Computed values

At the r²SCAN+rVV10 level, tin(110) (I41/amd) on top of Co2Al9(011) (P21/c) shows an interface separation energy of 1.76 J/m2, a minimum interfacial distance of 2.52 Å and an interfacial contact potential of 0.293 eV.
According to r²SCAN+rVV10, P6/mmm YSi2(11-20) on P63/mmc InSe(0001) (remark: this method failed a lab check: work of separation) has an interface separation energy of 0.502 J/m2.
At the r²SCAN+rVV10 level, P-3m1 Mg3Sb2(10-11) on Fm-3m KCl(100), fit 2 shows an interface separation energy of 0.436 J/m2, a minimum interfacial distance of 2.47 Å and an interface dipole barrier of 1.24 eV.
According to r²SCAN+rVV10, TaNi3(001) (Pmmn) on top of dizirconium silicide (101) (I4/mcm) has an interface separation energy of 4.14 J/m2, a minimum interfacial distance of 2.20 Å and an interfacial contact potential of 1.60 eV.